When a surface Ir atom (bonded to 9 Ir, and to Cl of the adsorbate; 0.1 Å above the adsorbate-free surface's top heavy atom; one of 2 alike) beside intact adsorbed GaCl3 on bare (111)-oriented iridium surface (coverage 0.98 per nm²) is calculated with r2SCAN on r2SCAN+rVV10 geometries (remark: at best metastable, as a reacted form is lower), the Bader effective charge of iridium in the ground state is 0.09 e and the Q_Bader of Ir (final state, incl. core-hole charge) is -0.07 e.